First-principles data

1. Y₄Te₃S₄ (#12): r2SCAN+rVV10 11 component of the elastic stiffness tensor in Voigt notation 103 GPa, 12 component of the elastic stiffness tensor in Voigt notation 37.7 GPa, 13 component of the elastic stiffness tensor in Voigt notation 37.4 GPa, 22 component of the elastic stiffness tensor in Voigt notation 90.0 GPa, 23 component of the elastic stiffness tensor in Voigt notation 36.1 GPa, 33 component of the elastic stiffness tensor in Voigt notation 95.9 GPa
2. Ca₈Sb₅As (#82): r2SCAN+rVV10 11 component of the elastic stiffness tensor in Voigt notation 87.4 GPa, 12 component of the elastic stiffness tensor in Voigt notation 20.9 GPa, 13 component of the elastic stiffness tensor in Voigt notation 24.3 GPa, 33 component of the elastic stiffness tensor in Voigt notation 78.9 GPa, 44 component of the elastic stiffness tensor in Voigt notation 14.5 GPa, 66 component of the elastic stiffness tensor in Voigt notation 20.3 GPa